Compound & Case & Theory & Remark & ⁷¹Ga quadrupole coupling C_Q (eQV_zz/h) [MHz] & EFG asymmetry parameter η \\
\hline
amorphous Ga2O3 & Ga atom (bonded to 4 O; 2.68 Å from the defect) at interstitial H (charge +1; as a hydroxyl; nearest metals Ga at 2.5 Å, Ga at 2.5 Å, Ga at 2.7 Å, Ga at 2.9 Å and Ga at 3.1 Å) & r2SCAN & such values missed their lab check; a learned potential made the glass & -18.7 & 0.14 \\